Relaxed structures from a DFT study of In on As's site near the interface of HfO2 on In-terminated InAs(001)

They can include metastable forms and reference structures, such as a clean host or a free molecule. Learned potentials proposed many of the starting structures, and made any amorphous part.

A periodic cell (As39H2Hf42In49O95, charge +4), relaxed in r2SCAN:
227
Lattice="12.2171 0 0 0 12.2171 0 -0.5656 0.4822 28.2393" pbc="T T T"
In 11.948 2.784 0.194
In 9.323 11.794 0.463
In 2.869 0.196 0.595
In 2.775 6.542 0.732
As 1.273 4.58 1.638
As 10.428 1.518 1.84
As 4.634 8.014 1.755
As 7.362 10.759 1.808
As 4.599 1.635 1.965
As 10.336 7.526 2.058
As 1.441 10.73 2.063
In 8.477 5.683 2.618
In 2.91 3.219 3.228
In 12.055 0.086 3.426
In -0.037 5.997 3.389
In 8.895 9.321 3.415
In 2.995 9.206 3.494
In 5.968 12.247 3.473
In 9.047 2.896 3.592
In 5.696 6.462 3.563
As 1.401 1.683 4.819
As 10.5 4.647 4.935
As 4.339 4.701 4.889
As 1.35 7.673 4.874
As 10.479 10.802 4.904
As 7.395 1.573 5.041
As 7.461 7.771 4.995
As 4.431 10.787 5.008
In 2.847 0.143 6.433
In 12.034 9.244 6.396
In -0.099 3.092 6.483
In 5.875 3.208 6.481
In 2.823 6.206 6.497
In 8.979 6.2 6.524
In 9 12.269 6.53
In 5.902 9.299 6.596
As 10.527 7.747 7.95
As 1.363 10.759 7.901
As 10.538 1.613 7.958
As 4.332 1.68 7.961
As 1.29 4.718 8.016
As 7.399 4.718 7.981
As 4.362 7.721 7.989
As 7.49 10.771 8.068
In 9.008 3.196 9.424
In 2.833 3.2 9.537
In 2.859 9.265 9.525
In -0.174 12.237 9.454
In 5.86 12.346 9.461
In 5.883 6.244 9.553
In 12.009 6.283 9.576
In 9.023 9.194 9.582
As 1.267 1.625 10.941
As 7.453 1.671 10.85
As 10.406 4.77 11.004
As 10.656 10.657 11.034
As 4.419 10.773 11.001
As 4.293 4.793 11.054
As 7.412 7.737 11.088
As 1.32 7.812 11.102
In 8.947 12.216 12.225
In 5.994 3.28 12.347
In 11.92 3.16 12.413
In 2.826 12.32 12.406
In 5.954 9.318 12.648
In 8.918 6.245 12.663
In 2.78 6.306 12.69
In -0.022 9.328 12.844
As 4.494 1.648 13.672
As 10.197 1.678 13.741
As 1.236 4.557 14.029
As 7.72 10.767 13.974
As 7.32 4.678 14.151
As 10.555 7.645 14.21
As 4.274 7.942 14.192
As 1.498 11.063 14.267
In 6.002 12.349 15.12
In 3.097 3.149 15.231
In 11.793 0.434 15.316
In 8.502 2.724 15.501
In 11.517 5.521 15.498
In 5.574 6.088 15.492
In 9.39 9.419 15.759
In 3.218 9.73 15.936
O 11.046 10.795 16.024
O 10.056 4.135 16.124
O 3.9 4.894 16.073
O 5.14 10.809 16.217
O 6.669 1.702 16.443
O 2.744 1.706 16.62
O -0.157 2.013 16.781
H 8.213 9.35 17.021
O 9.402 1.702 17.188
O 1.55 9.257 17.299
O 5.591 6.33 17.646
O 8.406 6.539 17.623
O 10.861 8.382 17.575
O 11.767 5.371 17.675
Hf -0.276 10.132 17.71
Hf 10.687 3.229 17.818
O 4.113 9.058 17.804
Hf 1.448 1.719 18.005
Hf 3.855 5.284 18.073
Hf 5.66 10.37 18.16
Hf 5.814 1.822 18.26
O 4.669 3.364 18.33
O 0.779 11.957 18.263
Hf 10.215 6.715 18.453
O 7.509 11.405 18.515
O 4.884 12.293 18.492
O 2.256 3.908 18.559
O 10.111 10.945 18.609
O 2.274 6.533 18.689
Hf 9.047 0.519 18.793
Hf 7.053 6.806 18.968
O 6.873 8.878 18.997
O 9.713 4.603 19.147
Hf 2.558 8.681 19.055
O 0.08 3.106 19.201
O 7.518 2.047 19.274
Hf 0.749 5.176 19.41
O 2.55 1.258 19.682
O 9.997 2.135 19.655
O 0.445 9.647 19.652
Hf 8.629 9.963 19.653
O 9.004 7.774 19.826
O 2.889 10.582 19.763
O 11.732 6.868 19.94
O 4.323 5.109 20.079
O 7.188 5.087 20.086
Hf 3.43 3.229 20.247
O 4.327 7.891 20.16
O 5.331 10.47 20.241
Hf 8.431 3.525 20.312
Hf 1.222 11.547 20.337
O 5.005 1.901 20.449
Hf 4.221 12.129 20.449
O 11.697 12.537 20.553
O 8.935 11.848 20.759
O 2.09 4.94 20.997
Hf 11.519 2.388 21.078
O 1.812 7.87 21.081
Hf -0.083 8.425 21.199
O 10.212 9.55 21.199
O -0.334 4.546 21.401
Hf 3.418 6.528 21.395
O 6.859 7.312 21.466
Hf 5.593 8.903 21.451
O 7.668 9.757 21.63
O 1.239 2.557 21.776
O 2.636 12.18 21.833
Hf 8.86 7.96 21.926
O 5.773 12.347 21.919
O 9.686 3.23 22.006
O 8.838 5.852 22.036
Hf 10.556 11.534 22.028
O 6.944 3.316 22.051
O 0.389 10.484 22.146
O 3.72 2.963 22.306
Hf 6.859 5.334 22.327
Hf 5.494 1.985 22.588
O 4.963 5.705 22.556
O 10.828 7.438 22.591
O 11.208 1.19 22.707
O 4.128 8.162 22.729
Hf 10.519 5.104 22.791
Hf 1.349 4.494 22.872
Hf 7.212 11.403 23.005
Hf 2.315 1.489 23.163
O 2.668 5.903 23.326
O 5.694 10.045 23.259
O 9.044 12.312 23.368
O 0.027 5.7 23.838
Hf 9.799 1.994 23.895
O 8.614 8.107 23.912
O 10.811 10.623 24.01
O 4.078 1.088 24.09
O 6.731 1.104 24.079
O 11.093 3.54 24.129
O 1.02 0.449 24.304
O 1.809 3.166 24.315
Hf 0.706 10.62 24.252
O 6.878 5.382 24.369
Hf 4.406 6.165 24.447
Hf 4.2 9.294 24.474
O 9.79 5.76 24.681
Hf 10.599 7.809 24.695
O 0.365 8.625 24.661
O 2.723 10.657 24.733
O 7.85 10.577 24.833
O 8.44 3.086 24.974
O 5.622 7.813 25.07
O 3.104 7.719 25.228
O 10.584 0.969 25.495
O 4.095 4.551 25.464
Hf 7.357 8.638 25.472
Hf 9.637 11.227 25.61
Hf 11.532 4.859 25.709
Hf 7.11 1.825 25.901
Hf 8.197 5.001 25.914
O 5.078 10.515 25.948
Hf 3.907 12.279 25.912
O 9.732 9.111 26.017
Hf 1.292 7.436 26.094
Hf 0.306 1.088 26.169
O 1.314 5.4 26.182
O 11.47 6.885 26.246
O 0.124 11.182 26.218
Hf 2.443 3.719 26.251
O 2.42 1.448 26.507
O 0.229 3.163 26.573
O 8.114 6.941 26.563
O 5.285 1.405 26.677
O 8.251 12.661 26.677
O 6.891 3.655 27.006
O 10.021 4.42 27.024
H 2.873 6.746 27.367
O 7.183 9.308 27.401
O 0.989 8.515 27.759
O 10.023 10.883 27.77
O 3.576 11.533 27.815
In 9.027 8.425 27.914
In 5.13 3.135 28.044
O 3.264 3.946 27.997
In 5.312 10.215 28.079
In -0.117 10.315 28.107
O 0.245 1.118 28.18

A periodic cell (As39H2Hf42In49O95, charge +4), relaxed in r2SCAN:
227
Lattice="12.2171 0 0 0 12.2171 0 -0.5656 0.4822 28.2393" pbc="T T T"
In 11.791 3.181 0.285
In 9.338 11.797 0.446
In 2.75 6.715 0.722
In 2.917 12.153 0.818
As 1.3 4.717 1.683
As 10.564 1.486 1.799
As 4.668 8.066 1.783
As 7.382 10.789 1.817
As 4.581 1.609 1.969
As 10.282 7.476 2.06
As 1.388 10.528 2.223
In 8.443 5.633 2.597
In 2.907 3.225 3.214
In -0.041 6.083 3.444
In 8.903 9.311 3.41
In 12.126 0.059 3.489
In 6 12.273 3.497
In 9.136 2.856 3.551
In 5.701 6.445 3.552
In 3.081 9.173 3.632
As 1.424 1.71 4.845
As 4.339 4.697 4.886
As 10.511 4.654 4.931
As 10.475 10.803 4.913
As 7.452 1.597 5.032
As 1.381 7.673 4.965
As 7.458 7.77 4.994
As 4.492 10.82 5.068
In 12.038 9.266 6.424
In 2.868 0.163 6.462
In -0.103 3.108 6.496
In 5.903 3.216 6.466
In 2.842 6.17 6.546
In 8.981 6.203 6.518
In 9.007 12.266 6.545
In 5.94 9.288 6.631
As 1.376 10.777 7.917
As 10.546 1.614 7.966
As 4.367 1.696 7.969
As 7.409 4.725 7.985
As 4.377 7.719 8.005
As 10.533 7.744 7.953
As 1.293 4.701 8.05
As 7.512 10.774 8.097
In 9.014 3.199 9.428
In 2.868 9.267 9.532
In -0.165 12.247 9.471
In 5.874 12.349 9.476
In 2.853 3.192 9.556
In 5.897 6.246 9.567
In 12.015 6.288 9.587
In 9.042 9.19 9.598
As 7.464 1.676 10.86
As 1.28 1.626 10.955
As 10.411 4.772 11.009
As 10.669 10.66 11.045
As 4.429 10.774 11.007
As 4.303 4.798 11.063
As 7.423 7.739 11.099
As 1.326 7.819 11.107
In 8.955 12.216 12.233
In 11.928 3.164 12.417
In 6.001 3.283 12.355
In 2.835 12.317 12.414
In 8.925 6.245 12.67
In 2.786 6.311 12.693
In 5.962 9.319 12.656
In -0.013 9.333 12.854
As 4.499 1.651 13.674
As 10.2 1.687 13.74
As 1.244 4.562 14.029
As 7.722 10.772 13.981
As 7.317 4.689 14.155
As 10.562 7.647 14.208
As 4.278 7.945 14.195
As 1.503 11.068 14.271
In 6.002 12.352 15.126
In 3.103 3.152 15.232
In 11.794 0.438 15.315
In 8.498 2.738 15.495
In 11.525 5.525 15.495
In 5.57 6.093 15.505
In 9.391 9.417 15.758
In 3.216 9.73 15.935
O 11.053 10.788 15.999
O 10.059 4.144 16.114
O 3.901 4.893 16.082
O 5.13 10.817 16.219
O 6.658 1.708 16.446
O 2.747 1.71 16.62
O -0.16 2.015 16.777
H 8.216 9.339 17.02
O 9.395 1.718 17.171
O 1.549 9.248 17.285
O 8.394 6.536 17.609
O 10.856 8.38 17.566
O 11.764 5.368 17.669
O 5.582 6.333 17.654
Hf -0.275 10.129 17.693
Hf 10.684 3.236 17.811
O 4.106 9.058 17.803
Hf 1.447 1.719 18.001
Hf 3.853 5.278 18.086
Hf 5.646 10.375 18.164
O 0.783 11.952 18.241
Hf 5.802 1.821 18.261
O 4.66 3.362 18.343
Hf 10.205 6.711 18.438
O 7.498 11.408 18.482
O 4.872 12.296 18.505
O 2.251 3.905 18.567
O 10.104 10.948 18.569
O 2.27 6.531 18.689
Hf 9.037 0.52 18.765
Hf 7.052 6.813 18.966
O 6.868 8.884 18.977
O 9.702 4.605 19.139
Hf 2.55 8.681 19.053
O 0.074 3.111 19.194
O 7.506 2.044 19.271
Hf 0.743 5.181 19.408
O 9.989 2.136 19.643
O 0.449 9.643 19.628
Hf 8.625 9.962 19.623
O 2.538 1.249 19.681
O 8.989 7.761 19.811
O 2.89 10.579 19.77
O 11.721 6.865 19.924
O 4.311 5.103 20.093
O 7.177 5.085 20.081
O 4.316 7.895 20.166
O 5.331 10.471 20.248
Hf 3.407 3.227 20.269
Hf 8.424 3.52 20.303
Hf 1.22 11.552 20.321
O 4.985 1.903 20.47
Hf 4.215 12.128 20.465
O 11.699 12.552 20.522
O 8.932 11.844 20.705
O 2.078 4.947 21.002
Hf 11.519 2.387 21.066
O 1.796 7.87 21.076
O 10.204 9.545 21.142
Hf -0.1 8.427 21.177
O -0.339 4.547 21.4
Hf 3.401 6.537 21.401
O 6.849 7.318 21.442
Hf 5.581 8.908 21.461
O 7.666 9.766 21.627
O 1.25 2.562 21.766
O 2.62 12.189 21.839
Hf 8.849 7.969 21.912
O 5.763 12.344 21.936
O 9.681 3.232 21.995
O 6.938 3.318 22.049
O 8.82 5.852 22.035
Hf 10.535 11.537 21.98
O 0.378 10.485 22.099
O 3.708 2.973 22.336
Hf 6.841 5.336 22.297
Hf 5.488 1.983 22.597
O 4.954 5.727 22.554
O 10.813 7.43 22.565
O 11.21 1.188 22.69
O 4.106 8.175 22.735
Hf 10.503 5.103 22.779
Hf 1.337 4.497 22.876
Hf 7.205 11.397 23.033
Hf 2.302 1.494 23.176
O 2.662 5.896 23.335
O 5.692 10.031 23.277
O 9.036 12.332 23.307
O 0.008 5.7 23.84
Hf 9.782 1.99 23.872
O 8.597 8.089 23.897
O 10.748 10.55 23.883
O 4.079 1.066 24.076
O 6.742 1.12 24.088
O 11.089 3.533 24.123
Hf 0.667 10.586 24.199
O 1.015 0.418 24.305
O 1.728 3.161 24.338
O 6.836 5.39 24.361
Hf 4.413 6.162 24.452
Hf 4.182 9.295 24.492
O 0.364 8.587 24.609
O 9.778 5.746 24.672
Hf 10.591 7.795 24.673
O 2.672 10.624 24.769
O 7.886 10.585 24.826
O 8.459 3.103 24.991
O 5.616 7.822 25.082
O 3.103 7.695 25.239
O 10.587 0.986 25.46
O 4.081 4.533 25.454
Hf 7.362 8.659 25.46
Hf 9.74 11.221 25.583
Hf 11.53 4.828 25.692
Hf 7.136 1.83 25.909
Hf 8.153 5.045 25.89
O 5.074 10.536 25.934
Hf 3.893 12.314 25.919
O 9.744 9.103 25.987
O -0.172 11.098 26.024
Hf 0.332 1.09 26.14
Hf 1.274 7.43 26.075
O 1.279 5.362 26.194
O 11.469 6.867 26.225
Hf 2.453 3.706 26.271
O 2.435 1.511 26.407
O 8.11 6.971 26.551
O 5.3 1.397 26.682
O 8.286 12.665 26.67
O 0.14 3.094 26.751
O 6.886 3.662 27.009
O 9.988 4.539 27.048
H 2.814 6.728 27.39
O 7.201 9.336 27.395
O 1.004 8.613 27.684
O 10.009 10.827 27.808
O 3.597 11.514 27.82
In 9.077 8.516 27.906
In 5.126 3.12 28.042
O 3.282 3.966 28.008
O 0.482 12.674 27.998
In 5.361 10.245 28.057
In -0.061 10.489 28.054

A periodic cell (As39H2Hf42In49O95, charge +2), relaxed in r2SCAN:
227
Lattice="12.2171 0 0 0 12.2171 0 -0.5656 0.4822 28.2393" pbc="T T T"
In 11.795 3.171 0.318
In 9.34 11.789 0.5
In 2.711 6.742 0.772
In 2.916 12.112 0.925
As 1.276 4.729 1.728
As 10.664 1.396 1.796
As 4.588 8.148 1.787
As 7.382 10.765 1.847
As 4.565 1.599 2.042
In 8.192 5.329 2.08
As 10.078 7.25 2.073
As 1.354 10.506 2.281
In 9.101 2.992 3.219
In 5.913 6.379 3.219
In 2.913 3.274 3.292
In 8.853 9.188 3.448
In 12.076 6.067 3.484
In 12.133 12.266 3.539
In 6.058 0.074 3.556
In 3.089 9.194 3.671
As 4.422 4.815 4.803
As 1.415 1.73 4.883
As 7.565 1.689 4.94
As 10.464 4.597 4.95
As 10.448 10.762 4.893
As 1.362 7.668 4.952
As 7.35 7.752 5.027
As 4.5 10.853 5.1
In 5.934 3.252 6.349
In 8.97 6.221 6.441
In 12.034 9.268 6.412
In 2.88 0.198 6.472
In 12.081 3.183 6.482
In 2.882 6.173 6.487
In 9.002 12.308 6.481
In 5.976 9.302 6.63
As 4.412 1.747 7.935
As 10.517 7.744 7.939
As 1.377 10.79 7.913
As 10.556 1.619 7.953
As 1.333 4.724 8.037
As 7.413 4.737 7.952
As 4.373 7.741 7.998
As 7.527 10.828 8.09
In 9.01 3.208 9.384
In 5.888 0.168 9.452
In 2.88 3.214 9.525
In -0.19 6.297 9.545
In 5.902 6.252 9.523
In 2.87 9.276 9.512
In -0.166 12.265 9.45
In 9.043 9.219 9.561
As 1.298 1.643 10.936
As 7.472 1.704 10.864
As 10.42 4.778 10.983
As 10.672 10.674 11.04
As 4.436 10.795 10.987
As 4.32 4.814 11.061
As 1.327 7.828 11.1
As 7.428 7.751 11.075
In 8.965 12.238 12.216
In 11.939 3.178 12.392
In 6.009 3.301 12.354
In 2.842 12.329 12.396
In 8.937 6.256 12.635
In 5.962 9.326 12.624
In 2.793 6.321 12.673
In -0.011 9.341 12.832
As 4.503 1.663 13.674
As 10.217 1.696 13.739
As 1.243 4.577 14.026
As 7.716 10.793 13.963
As 7.329 4.707 14.156
As 10.562 7.658 14.201
As 4.287 7.952 14.191
As 1.517 11.07 14.261
In 5.996 12.358 15.128
In 3.096 3.158 15.225
In 11.812 0.435 15.303
In 8.506 2.746 15.485
In 11.523 5.539 15.495
In 5.573 6.099 15.506
In 9.374 9.449 15.715
In 3.22 9.729 15.933
O 11.058 10.789 15.998
O 10.065 4.151 16.12
O 3.907 4.893 16.086
O 5.134 10.822 16.23
O 6.657 1.707 16.455
O 2.74 1.717 16.62
O -0.162 2.008 16.786
H 8.241 9.328 17.014
O 9.392 1.728 17.17
O 1.552 9.247 17.29
O 8.394 6.53 17.627
O 10.873 8.369 17.58
O 11.766 5.369 17.677
O 5.583 6.334 17.664
Hf -0.279 10.121 17.693
Hf 10.687 3.237 17.813
O 4.107 9.057 17.808
Hf 1.446 1.715 18.007
Hf 3.854 5.274 18.089
Hf 5.645 10.376 18.175
O 0.788 11.948 18.25
Hf 5.804 1.818 18.269
O 4.663 3.358 18.346
Hf 10.207 6.712 18.451
O 7.498 11.407 18.477
O 4.871 12.295 18.517
O 2.252 3.906 18.57
O 10.103 10.937 18.557
O 2.275 6.532 18.695
Hf 9.039 0.517 18.758
Hf 7.052 6.812 18.982
O 6.873 8.886 18.981
O 9.706 4.6 19.147
Hf 2.551 8.682 19.059
O 0.076 3.109 19.198
O 7.509 2.039 19.277
Hf 0.743 5.178 19.415
O 9.992 2.13 19.643
O 0.449 9.64 19.635
Hf 8.628 9.963 19.631
O 2.546 1.254 19.684
O 8.989 7.762 19.824
O 2.893 10.579 19.777
O 11.724 6.863 19.937
O 4.313 5.102 20.093
O 7.181 5.08 20.089
O 4.319 7.904 20.178
Hf 3.406 3.223 20.278
Hf 8.427 3.515 20.311
O 5.333 10.472 20.26
Hf 1.218 11.544 20.333
O 4.988 1.904 20.479
Hf 4.218 12.131 20.48
O 11.704 12.549 20.526
O 8.95 11.838 20.677
O 2.082 4.944 21
Hf 11.521 2.385 21.073
O 1.799 7.872 21.081
O 10.204 9.544 21.148
Hf -0.098 8.428 21.193
O -0.337 4.544 21.403
Hf 3.407 6.535 21.403
O 6.85 7.32 21.457
Hf 5.582 8.912 21.485
O 7.664 9.774 21.651
O 1.252 2.556 21.77
O 2.617 12.19 21.844
Hf 8.848 7.975 21.933
O 5.766 12.35 21.947
O 9.684 3.232 21.995
O 8.825 5.854 22.04
Hf 10.525 11.539 21.987
O 6.941 3.311 22.064
O 0.372 10.476 22.11
O 3.707 2.97 22.34
Hf 6.849 5.33 22.32
Hf 5.483 1.98 22.621
O 4.957 5.711 22.55
O 10.815 7.433 22.579
O 11.208 1.185 22.691
Hf 10.504 5.097 22.789
O 4.119 8.152 22.757
Hf 1.34 4.498 22.878
Hf 7.184 11.401 23.093
Hf 2.298 1.489 23.201
O 2.657 5.907 23.323
O 5.652 10.049 23.281
O 9.008 12.355 23.259
O 0.007 5.689 23.844
Hf 9.783 1.978 23.886
O 8.598 8.081 23.914
O 10.727 10.574 23.894
O 4.077 1.064 24.081
O 6.721 1.095 24.129
O 11.084 3.524 24.127
Hf 0.646 10.579 24.223
O 1.725 3.168 24.331
O 0.995 12.628 24.308
O 6.847 5.381 24.365
Hf 4.41 6.177 24.444
Hf 4.175 9.301 24.523
O 0.347 8.579 24.625
O 9.779 5.732 24.679
Hf 10.586 7.774 24.698
O 2.649 10.611 24.775
O 7.892 10.571 24.848
O 8.446 3.08 24.99
O 5.62 7.824 25.096
O 3.096 7.692 25.249
O 4.077 4.539 25.415
O 10.584 0.972 25.463
Hf 7.376 8.622 25.517
Hf 9.744 11.208 25.634
Hf 11.539 4.807 25.706
Hf 7.145 1.818 25.947
Hf 8.163 5.03 25.914
O 9.739 9.08 26.009
O 5.047 10.525 25.97
O -0.197 11.086 26.044
Hf 3.903 12.324 25.964
Hf 1.272 7.419 26.101
Hf 0.345 1.089 26.159
O 1.288 5.349 26.194
O 11.474 6.841 26.237
Hf 2.479 3.705 26.275
O 2.433 1.526 26.36
O 8.091 6.937 26.564
O 5.304 1.398 26.708
O 8.3 12.649 26.698
O 0.145 3.083 26.755
O 6.898 3.647 27.038
O 9.99 4.51 27.043
H 2.762 6.733 27.428
O 7.198 9.338 27.415
O 0.977 8.622 27.682
O 10.006 10.797 27.837
O 3.58 11.556 27.84
O 3.337 3.958 27.986
In 9.101 8.617 27.984
O 0.542 12.644 27.992
In 5.16 3.084 28.146
In 5.314 10.208 28.121
In -0.041 10.495 28.093

A periodic cell (As39H2Hf42In49O95, charge +1, net moment 1 μB), relaxed in r2SCAN:
227
Lattice="12.2171 0 0 0 12.2171 0 -0.5656 0.4822 28.2393" pbc="T T T"
In 5.93 3.763 0.154
In 11.761 3.16 0.306
In 9.325 11.829 0.519
In 2.969 0.025 0.839
In 2.706 6.701 0.786
As 1.23 4.716 1.739
As 4.632 1.774 1.835
As 4.621 8.065 1.837
As 10.506 1.523 1.87
In 7.763 5.12 1.861
As 7.339 10.806 1.855
As 9.768 7.047 2.025
As 1.422 10.623 2.255
In 2.895 3.166 3.239
In 8.929 3.132 3.431
In 11.926 6.064 3.397
In 8.774 9.147 3.377
In 12.052 0.076 3.497
In 5.89 0.172 3.464
In 5.805 6.396 3.547
In 3.037 9.171 3.656
As 10.404 10.713 4.838
As 1.369 1.701 4.886
As 4.3 4.711 4.888
As 1.273 7.636 4.89
As 7.465 1.608 4.994
As 10.48 4.596 5.022
As 7.373 7.791 5.118
As 4.468 10.84 5.069
In 5.884 3.194 6.409
In 11.997 9.248 6.383
In 2.837 0.155 6.452
In 12.077 3.145 6.508
In 2.775 6.167 6.488
In 8.962 6.188 6.486
In 8.966 12.241 6.463
In 5.914 9.33 6.655
As 10.513 1.578 7.94
As 1.333 10.762 7.908
As 4.346 1.698 7.965
As 7.374 4.714 7.971
As 4.314 7.725 7.982
As 10.5 7.741 7.958
As 1.29 4.706 8.079
As 7.5 10.808 8.121
In 8.986 3.179 9.381
In 12.018 12.245 9.447
In 2.853 3.199 9.548
In 5.86 6.247 9.517
In 2.833 9.262 9.514
In 5.859 12.372 9.47
In 11.995 6.292 9.571
In 9.02 9.197 9.582
As 1.267 1.62 10.942
As 7.451 1.688 10.874
As 10.393 4.754 10.988
As 4.412 10.771 10.993
As 4.303 4.8 11.07
As 7.398 7.729 11.081
As 1.308 7.815 11.117
As 10.653 10.656 11.051
In 8.945 12.22 12.225
In 11.923 3.164 12.399
In 6.001 3.297 12.361
In 2.829 12.32 12.398
In 8.918 6.238 12.637
In 5.952 9.321 12.631
In 2.783 6.308 12.683
In -0.021 9.338 12.843
As 4.497 1.651 13.673
As 10.209 1.677 13.741
As 1.24 4.559 14.029
As 7.716 10.768 13.976
As 7.327 4.694 14.165
As 10.557 7.639 14.193
As 4.279 7.944 14.193
As 1.515 11.062 14.268
In 6.002 12.35 15.125
In 3.102 3.151 15.232
In 11.812 0.429 15.308
In 8.514 2.738 15.49
In 11.53 5.534 15.5
In 5.579 6.099 15.504
In 9.399 9.415 15.743
In 3.228 9.724 15.938
O 11.074 10.772 15.991
O 10.074 4.144 16.117
O 3.91 4.895 16.074
O 5.133 10.82 16.228
O 6.672 1.699 16.446
O 2.756 1.705 16.621
O -0.14 2.005 16.775
H 8.228 9.31 17.005
O 9.42 1.718 17.155
O 1.567 9.237 17.29
O 8.414 6.531 17.619
O 10.89 8.354 17.555
O 11.787 5.362 17.674
O 5.599 6.334 17.653
Hf -0.262 10.113 17.694
Hf 10.708 3.23 17.811
O 4.123 9.05 17.804
Hf 1.46 1.7 18.009
Hf 3.864 5.277 18.081
Hf 5.655 10.375 18.175
O 0.803 11.939 18.243
Hf 5.82 1.815 18.267
O 4.681 3.358 18.324
Hf 10.225 6.706 18.454
O 10.115 10.915 18.536
O 7.511 11.404 18.46
O 4.884 12.294 18.51
O 2.271 3.907 18.563
Hf 9.059 0.504 18.744
O 2.292 6.533 18.698
Hf 7.07 6.813 18.974
O 6.883 8.888 18.98
O 9.733 4.598 19.137
Hf 2.571 8.678 19.065
O 0.101 3.095 19.189
O 7.535 2.033 19.257
Hf 0.759 5.166 19.424
O 10.014 2.125 19.626
O 0.465 9.631 19.634
Hf 8.636 9.963 19.638
O 2.569 1.263 19.681
O 9.008 7.767 19.812
O 2.906 10.584 19.762
O 11.742 6.863 19.935
O 4.342 5.102 20.07
O 7.215 5.076 20.061
O 4.337 7.912 20.173
Hf 3.434 3.221 20.267
Hf 8.453 3.503 20.3
O 5.343 10.475 20.256
Hf 1.228 11.528 20.346
O 5.017 1.903 20.46
Hf 4.23 12.135 20.479
O 11.723 12.546 20.512
O 8.983 11.838 20.643
O 2.115 4.932 20.993
Hf 11.545 2.375 21.073
O 1.82 7.87 21.086
O 10.223 9.541 21.145
Hf -0.079 8.424 21.203
O -0.302 4.543 21.377
Hf 3.436 6.529 21.394
O 6.874 7.317 21.435
Hf 5.617 8.918 21.484
O 7.684 9.779 21.642
O 1.268 2.55 21.776
O 2.626 12.182 21.836
Hf 8.871 7.981 21.935
O 9.718 3.231 21.975
O 6.97 3.305 22.027
O 8.858 5.859 22.023
Hf 10.532 11.54 21.988
O 5.765 12.348 21.953
O 0.379 10.471 22.111
O 3.729 2.96 22.326
Hf 6.878 5.326 22.286
O 4.981 5.673 22.512
Hf 5.51 1.98 22.621
O 10.84 7.441 22.585
O 11.236 1.173 22.684
Hf 10.542 5.099 22.771
O 4.172 8.114 22.75
Hf 1.382 4.483 22.882
Hf 2.319 1.482 23.206
Hf 7.18 11.438 23.155
O 9.006 12.379 23.201
O 2.703 5.887 23.312
O 5.68 10.033 23.286
O 0.052 5.679 23.821
Hf 9.793 1.979 23.884
O 8.62 8.115 23.907
O 10.724 10.607 23.908
O 4.088 1.058 24.076
O 6.744 1.116 24.118
O 11.122 3.518 24.101
Hf 0.643 10.576 24.233
O 1.771 3.162 24.348
O 6.855 5.41 24.315
O 1.044 12.623 24.335
Hf 4.472 6.165 24.417
Hf 4.181 9.276 24.517
O 9.83 5.742 24.642
O 0.347 8.577 24.633
Hf 10.593 7.776 24.716
O 2.633 10.535 24.711
O 8.461 3.096 24.912
O 7.916 10.606 24.882
O 5.643 7.806 25.096
O 3.121 7.658 25.24
O 4.149 4.547 25.432
O 10.613 0.978 25.452
Hf 7.383 8.63 25.518
Hf 11.587 4.799 25.687
Hf 9.766 11.229 25.685
Hf 8.196 5.026 25.854
Hf 7.114 1.858 25.991
O 9.773 9.099 26.03
O 5.034 10.472 25.969
Hf 3.946 12.329 25.982
Hf 1.3 7.413 26.102
O -0.182 11.092 26.064
Hf 0.369 1.117 26.162
O 1.336 5.34 26.171
O 11.506 6.825 26.233
Hf 2.568 3.708 26.311
O 2.472 1.549 26.423
O 8.13 6.953 26.497
O 8.35 0.495 26.716
O 5.383 1.21 26.664
O 0.156 3.092 26.766
O 6.931 3.713 26.901
O 10.01 4.505 26.998
H 2.781 6.754 27.434
O 7.2 9.337 27.415
O 0.991 8.612 27.696
O 3.539 11.491 27.83
O 10.014 10.82 27.877
O 3.344 4.133 28.017
In 9.109 8.62 27.99
O 0.524 12.688 27.998
In 5.323 10.23 28.119
In -0.003 10.511 28.107
